Simulation summary

triclinic C4Ca2FeMgO12 (P-1) was studied in r2SCAN+U, where its bulk over shear modulus equals 2.83, its longitudinal sound speed equals 6.92 km/s, its transverse sound speed equals 3.39 km/s, its mean sound speed equals 3.81 km/s, its Debye temperature equals 513 K and its minimum lattice thermal conductivity equals 1.6 W/(m K). C24H26Cl2N4O12 (P2/c) was studied in r2SCAN+rVV10, where its bulk over shear modulus equals 2.46, its longitudinal sound speed equals 4.44 km/s, its transverse sound speed equals 2.28 km/s, its mean sound speed equals 2.56 km/s, its Debye temperature equals 360 K and its minimum lattice thermal conductivity equals 1.1 W/(m K). Within r2SCAN+rVV10, GeAsS (Pnna) is found to have a bulk over shear modulus of 1.58, a longitudinal sound speed of 3.58 km/s, a transverse sound speed of 2.10 km/s, a mean sound speed of 2.32 km/s, a Debye temperature of 239 K and a minimum lattice thermal conductivity of 0.52 W/(m K). Within r2SCAN+rVV10, monoclinic C6H18N4O4 (P21/c) is found to have a bulk over shear modulus of 3.60, a longitudinal sound speed of 4.16 km/s, a transverse sound speed of 1.88 km/s, a mean sound speed of 2.12 km/s, a Debye temperature of 316 K and a minimum lattice thermal conductivity of 1.1 W/(m K). tetragonal Ge2O7Sr3 (I4/mmm) was studied in r2SCAN meta-GGA, where its bulk over shear modulus equals 1.59, its longitudinal sound speed equals 6.87 km/s, its transverse sound speed equals 4.02 km/s, its mean sound speed equals 4.46 km/s, its Debye temperature equals 577 K and its minimum lattice thermal conductivity equals 1.6 W/(m K). Within r2SCAN meta-GGA, Sc5MgIr4 (P4/mmm) (remark: metallic, and in good metals electrons carry most of the heat) is found to have a bulk over shear modulus of 2.17, a longitudinal sound speed of 4.24 km/s, a transverse sound speed of 2.27 km/s, a mean sound speed of 2.53 km/s, a Debye temperature of 288 K and a minimum lattice thermal conductivity of 0.71 W/(m K). cubic Ir2Mg3Si (Fd-3m) was studied in r2SCAN meta-GGA (remark: metallic, and in good metals electrons carry most of the heat), where its bulk over shear modulus equals 1.85, its longitudinal sound speed equals 5.21 km/s, its transverse sound speed equals 2.92 km/s, its mean sound speed equals 3.25 km/s, its Debye temperature equals 382 K and its minimum lattice thermal conductivity equals 0.96 W/(m K). Within r2SCAN meta-GGA, tetragonal BaTeO4 (barium tellurate) (I41/a) is found to have a bulk over shear modulus of 2.39, a longitudinal sound speed of 4.28 km/s, a transverse sound speed of 2.22 km/s, a mean sound speed of 2.48 km/s, a Debye temperature of 287 K and a minimum lattice thermal conductivity of 0.73 W/(m K).